Ga4Ag2YCa (Amm2) / HSE06 / density of states within about 0.2 eV of the Fermi level 0.252 states/eV per atom
SnCdPbS3 (P3m1) / MACE-MPA-0 (machine-learned potential) / elastic constant C44 26.40 GPa / Poisson's ratio (Hill average) 0.346 / longitudinal speed of sound in a polycrystal 3.665 km/s / transverse speed of sound in a polycrystal 1.778 km/s / elastic Debye temperature 205.7 K
Hf2SnS2Se4 (C2) / rVV10 (remark: without LO-TO splitting) / top optical phonon 281 cm-1
In2Ag2SSe3 (C2) / r²SCAN+rVV10 / energy of formation -0.53 eV/atom
CoTiSi (P4/nmm), pressure: 15 GPa / BEEF-vdW / volume 12.4 Å³/atom
ordered Mo0.5W0.5Te2 (Pmm2) / LDA (remark: doubtful: it includes the strain energy of another functional's geometry) / energy of mixing from MoTe2 and WTe2 in the P-6m2 structure -1.221 meV/atom
Li4SrSb2 (R-3m), +4.5% shear strain between [1-100] and [0001] / PBEsol (remark: without LO-TO splitting) / top optical phonon 398 cm-1
Hf2Ta3VC6 (P-3m1) / SevenNet-l3i5 (machine-learned potential) / energy of formation -0.75 eV/atom